First-principles data

crystal, symmetry, system, method, remark, formation energy from the elements [eV/atom]
P8SeS5, C2/m, -, r2SCAN+D3(BJ), -, 0.08
K2OsRuF12, C2, -, DFT (PBEsol), "doubtful: a missing or small moment may come from starting with too little spin, or none", -2.01
ScCuPb, P63mc, -, DFT (r2SCAN), -, -0.40
ZrNb3Fe, "R3m, No. 160", -, MS-PBEl, doubtful: it includes the strain energy of another functional's geometry, 0.12
PbAl2ZrO6, "R32, No. 155", -, DFT-LDA, doubtful: it includes the strain energy of another functional's geometry, -2.92
CsLi2AsO4, I-42m, -, DFT (r2SCAN), -, -1.88
C6N4, Pm-3m, -, MACE-MPA-0+D3(BJ) (machine-learned potential), -, 0.25
ZnIn3AsSe4, "P1, No. 1", P1 atomic arrangement with 39% mixed pairs, DFT (PBEsol), -, -0.46
BaYNaSe3, "Cmcm, No. 63", -, DFT (PBEsol), -, -1.69
Sn4Zn4Te3Se5, "Cmm2, No. 35", Cmm2 atomic arrangement with 25% mixed pairs, BEEF-vdW, doubtful: it includes the strain energy of another functional's geometry, -0.36
CdB2O4, Cccm, -, r2SCAN-L, doubtful: it includes the strain energy of another functional's geometry, -2.03
WMo3S7Te, Pm, -, MS-B86bl, doubtful: it includes the strain energy of another functional's geometry, -0.66
Sn2S2TeSe, "Pmc21, No. 26", -, MACE-MPA-0 (machine-learned potential), doubtful: it includes the strain energy of another functional's geometry, -0.29
Nb2Fe3Mo, "R-3m, No. 166", -, r2SCAN+rVV10, -, 0.21
ZrNb3Se8, "R-3m, No. 166", -, SevenNet-l3i5 (machine-learned potential), doubtful: it includes the strain energy of another functional's geometry, -0.91
Rb2Cd2AsBi, P4mm, -, PET-MAD-S 1.6 (machine-learned potential), -, -0.48